Computed values

the orthorhombic Co1 Zr3(021) surface in Cmcm (top layer Zr, then ZrCo) was studied in DFT (r2SCAN), where its Δz of surface Zr (positive away from the slab center) equals -0.38 Å. Within DFT (r2SCAN), the tetragonal lanthanum platinum borocarbide(001) surface in I4/mmm (top layer a half layer of Pt, then B) is found to have a Δz of surface Pt (positive away from the slab center) of -0.19 Å. Within DFT (r2SCAN), the monoclinic Cr1 La2 O6(310) surface in C2/c (top layer O, then 4 O) is found to have a Δz of surface O (positive away from the slab center) of -0.15 Å. The (121) surface of Cu4Ge in I4/m (ending in Cu4Ge over Cu4Ge) was studied in DFT (r2SCAN), where its Δz of surface Cu (positive away from the slab center) equals -0.03 Å and its Δz of surface Ge (positive away from the slab center) equals 0.12 Å.